DFT results

compound, system, method, remark, result
NO on Ni(111), -, detailed balance with unit sticking on RPBE//rev-vdW-DF2, the same calculation in rev-vdW-DF2 missed its lab check on binding energies, "desorption rate constant at 200 °C, log10(k/s⁻¹) -3.5; desorption rate constant at 300 °C, log10(k/s⁻¹) 0.0; desorption rate constant at 400 °C, log10(k/s⁻¹) 2.5"
oxygen vacancy (V_O) close to the interface between amorphous ZrO2 and amorphous Al2O3, "a-ZrO2 side, 4.1 Å from interface 2, site with 3 Zr nearest neighbors", HSE06, one site in one model; not converged with the cell's size; a lower structure may be missing; this method missed its lab check, defect effective U parameter centered on charge state +1 -0.05 eV